| formula | space group | system | functional | total spin magnetic moment of the cell [μB] | largest single-site spin moment (m_max) [μB] |
|---|---|---|---|---|---|
| SrNiH6 | R-3m | neutral H vacancy, 32-atom cell | TPSS | 1 | 0.515 |